Computed values

Calculations on W substituting for Ti (WTi) in Al$_{4}$ZnNi$_{2}$Ti (#12) (1-in-4 replacement) with HSE yield a density of states within about 0.4 eV of the Fermi level of 0.240 states/eV per atom.
Calculations on N substituting for C (site 2 of 2) in HfNb4C3 (P63/mmc) (5.56% N) with DFT-LDA yield a density of states within about 0.4 eV of the Fermi level of 0.590 states/eV per atom.
Calculations on CoSc$_{2}$Si$_{2}$ (#12) with r²SCAN+SOC yield a density of states within about 0.4 eV of the Fermi level of 0.645 states/eV per atom.
Calculations on Sb<sub>Te</sub> (site 4 of 4) in niobium tungsten molybdenum telluride (NbWMo<sub>2</sub>Te<sub>8</sub>) (P-6m2) (1 in every 32 substituted) with r²SCAN+rVV10 (remark: doubtful: the cells may differ in a second way, such as a distortion that only some of them made, so their differences needn't come from the stated change) yield a density of states within about 0.4 eV of the Fermi level of 0.379 states/eV per atom.
Calculations on Li substituting for Cu (LiCu) (site 3 of 8) in Cu$_{19}$Pd (#123) (5.26% Li-doped) with DFT-LDA yield a density of states within about 0.4 eV of the Fermi level of 0.311 states/eV per atom.
Calculations on Cu substituting for Au (CuAu) (11-fold site) in In$_{2}$Au$_{2}$Co (#156) (1-in-12 replacement) with HSEsol yield a density of states within about 0.4 eV of the Fermi level of 0.241 states/eV per atom, a spin polarisation near the Fermi level of -18.49 %, a net spin moment of the cell of 11.79 μB and a largest spin moment on one atom of 2.030 μB.
Calculations on Co substituting for Cu (CoCu) in AlCuPt$_{2}$ (#123) (1-in-8 replacement) with r²SCAN yield a density of states within about 0.4 eV of the Fermi level of 0.251 states/eV per atom, a spin polarisation near the Fermi level of -16.62 %, a net spin moment of the cell of 1.855 μB and a largest spin moment on one atom of 1.985 μB.
With r²SCAN, we obtain for Au$_{6}$MgBa$_{2}$Si (#166) a density of states within about 0.4 eV of the Fermi level of 0.381 states/eV per atom.